Compound  Symmetry  Functional  Remark  Bulk modulus [GPa]
monoclinic In2Sn2O7  #12  MACE-MPA-0 (machine-learned potential)  -  88
cubic SrSnO3  Pm-3m  HSE06  -  166
Sm6O6TeS2  P-31m  SevenNet-0 (machine-learned potential)  -  97
trigonal Co2PdNi  #156  MACE-MPA-0 (machine-learned potential)  -  187
tetragonal Mg3ZnIn2  #123  PBEsol  -  48
tetragonal Sr2Pd2Ag  #127  PBEsol  -  55
monoclinic Bi2Sb2S3Te3  #10  rVV10  -  33
orthorhombic V2Ni3  #63  PBEsol  -  218
monoclinic ZrICl  #8  r²SCAN+D3(BJ)  -  25
hexagonal LaAu3  #194  HSE06  -  83
rhombohedral KSrBr3  #148  MACE-MPA-0 (machine-learned potential)  -  14
monoclinic Sc2Zr2Se5S  #6  PBEsol  -  47
monoclinic InSnI3  #12  PET-OMAD-S+D3(BJ) (machine-learned potential)  doubtful: it relaxed to a cell whose proportions differ from the given one's by over 8%  20
monoclinic Y3Ga2Ge2  #12  r²SCAN  -  80
monoclinic Sc8AgAu3Hg2Al2  #8  PET-MAD-S 1.6 (machine-learned potential)  -  86
CdHg2Se3  Cc  PBEsol  -  52
hexagonal Sc3Zn4SnSi  #174  MACE-MPA-0 (machine-learned potential)  -  82
tetragonal Cs2AlH5  #123  SevenNet-l3i5 (machine-learned potential)  -  17
MgZnS2  Cm  SevenNet-0 (machine-learned potential)  -  62
Mn4Al3GaGe4  I4mm  r²SCAN  -  105
hexagonal CoMoAs2  #194  MACE-MPA-0 (machine-learned potential)  -  180
rhombohedral Y2GaTe  #166  PBEsol  -  65
monoclinic ScTaO4  #4  PBEsol  -  202
Ta2VFe3  P63/mmc  PBEsol  -  229